[HSE06] wurtzite AlN (space group P63mc), Mg on Al's site next to Zr on Al's site, charge -1, spin 1/2, about Cs symmetry, nucleus: N with 3 Al at 1.86 to 1.87 Å and 1 Zr at 2.25 Å, 2.25 Å from the atom with the most spin: principal ¹⁴N hyperfine value (smallest in size) = 0.24 MHz, principal ¹⁴N hyperfine value (middle in size) = -4.00 MHz, principal ¹⁴N hyperfine value (largest in size) = -4.45 MHz, core-polarization part of the isotropic ¹⁴N hyperfine coupling = -0.51 MHz
[HSE06] GaN, N self-interstitial adjacent to a Mn atom occupying a Ga lattice site (N(i)–Mn(Ga)), charge +1, spin 2, about Cs symmetry, nucleus: N with 1 N at 1.27 Å, 2 Ga at 2.01 Å and 1 Mn at 2.03 Å, part of the defect, 2.03 Å from the atom with the most spin (remark: a state with opposed spins is lower; not HSE06's ground state): principal ¹⁴N hyperfine value (smallest in size) = -0.04 MHz, principal ¹⁴N hyperfine value (middle in size) = -4.03 MHz, principal ¹⁴N hyperfine value (largest in size) = 11.3 MHz, core-polarization part of the isotropic ¹⁴N hyperfine coupling = -2.34 MHz
[HSE06] Si2N2O (space group Cmc21), N on O's site next to O on N's site, charge +1, spin 1/2, about C1 symmetry, nucleus: N with 3 Si at 1.71 to 1.73 Å, 2.76 Å from the atom with the most spin: principal ¹⁴N hyperfine value (smallest in size) = -0.42 MHz, principal ¹⁴N hyperfine value (middle in size) = -0.54 MHz, principal ¹⁴N hyperfine value (largest in size) = 5.48 MHz, core-polarization part of the isotropic ¹⁴N hyperfine coupling = -1.82 MHz
[HSE06] h-BN (space group P63/mmc, No. 194), interstitial H adjacent to an O atom occupying a N lattice site (H(i)–O(N)), at the measured lattice, charge +1, spin 1/2, about Cs symmetry, nucleus: N with 3 B at 1.44 to 1.46 Å, 2.16 Å from the atom with the most spin, mean of 2 alike: principal ¹⁴N hyperfine value (smallest in size) = 4.46 MHz, principal ¹⁴N hyperfine value (middle in size) = 4.95 MHz, principal ¹⁴N hyperfine value (largest in size) = 27.9 MHz, core-polarization part of the isotropic ¹⁴N hyperfine coupling = -7.53 MHz